First-principles data

According to SCAN, Nb6PdAu intermetallic [Pm-3, cubic] (remark: doubtful: it includes the strain energy of another functional's geometry) has a Nb3Au–Nb3Pd mixing energy (Pm-3n endmembers as reference) of 0.614 meV/atom.

According to PBEsol+D3, barium hexafluorostannate [Fm-3m, cubic] ((001) in-plane biaxial strain of +1.6%) has a lowest ω_opt(Γ) (< 0 if imaginary) of 22.32 1/cm.

At the PBEsol level, Ga4NP2As [Cm] (+2.4% biaxial strain in the (001) plane) shows a lowest ω_opt(Γ) (< 0 if imaginary) of 74.58 1/cm.

At the r2SCAN+rVV10 level, the barium manganese iron phosphide BaMnFeP2 [I-4m2, tetragonal] shows a maximum local spin moment of 3.114 Bohr magnetons.

At the SG4 level, Re7Os [P-6m2] shows a V/N of 14.5 Å³ per atom.

At the MACE-MPA-0 (machine-learned potential) level, SnB2TiO6 [R-3, rhombohedral] ((11-20) in-plane biaxial strain of -0.8%) shows a V/N of 11.3 Å³ per atom.

At the M11 level, the rubidium cadmium phosphide RbCdP [P-6m2, hexagonal] shows a calculated band-gap energy of 4.70 eV.

According to r2SCAN-L, the gallium aluminum phosphide GaAl5P6 [P-4m2, tetragonal] (at a pressure of 3 GPa) has a calculated minimum vertical band gap of 1.790 eV.